Computed values

V₄AuC₃ (P6₃/mmc), nickel on the gold site (Ni_Au), 25% Ni doping | r2SCAN meta-GGA | a-axis length 2.913 Å | c 22.75 Å | average bond length at the dopant site (12 nearest neighbors) 2.732 Å | ΔV/V (per-atom volumes) -1.768 %
Sn2GeS2Se4 (C2/m), sheet, 2 layers | rVV10 | cleavage energy 0.41 J/m^2
AuPd₂InSn₂ (P3̄m1), (101̄0) surface plane, 15.9 Å thick | r2SCAN meta-GGA | mean nearest-neighbour (NN) spacing 2.723 Å | height difference between the highest and lowest nuclei in the film 15.51 Å | minimum nearest-neighbour distance 2.642 Å
CuGa4AlO8 (F-43m) | HSE06 hybrid DFT | DOS near EF (about ±0.4 eV) 0.033 states/eV per atom
HfAgZn14 (Amm2), neutral Zn vacancy (next to 1 Ag, 1 Hf and 12 Zn), 32-atom cell, from the pure elements | SevenNet-0 (machine-learned potential) | formation enthalpy 0.56 eV
SrMg₂P₂ (P3̄m1), (112̄0) surface plane, 6.4 Å thick | HSE06 hybrid DFT | γ_surf 0.96 J/m^2
Cr2HfVN4 (R3m), (11-20) surface, 4.5 Å film | r2SCAN meta-GGA (remark: doubtful) | mean nearest-neighbour (NN) spacing 1.968 Å | height difference between the highest and lowest nuclei in the film 3.133 Å | minimum nearest-neighbour distance 1.775 Å
VSi₂O₆ (C2/c), (001) surface plane, 5.0 Å thick | r2SCAN meta-GGA | maximum atom-resolved spin moment 0.826 μB
ordered V₃Sn₀.₅Ge₀.₅ (Pm3̄), silicon on the germanium site (Si_Ge), substitution level 1/4 | HSE06 hybrid DFT | substitution energy E_sub -0.42 eV
MgTiAuAg (F4̄3m), (110) surface plane, 11.4 Å thick | r2SCAN meta-GGA | γ_surf 1.31 J/m^2
Au2PdSn (I-4m2), (100) surface, 8.2 Å film | r2SCAN meta-GGA | γ_surf 0.94 J/m^2
Ta₈CaPd₇ (Cm), two dopants in close proximity | GGA-PBEsol | DOS near EF (about ±0.4 eV) 0.757 states/eV per atom | pair binding energy (negative = bound) -0.350 eV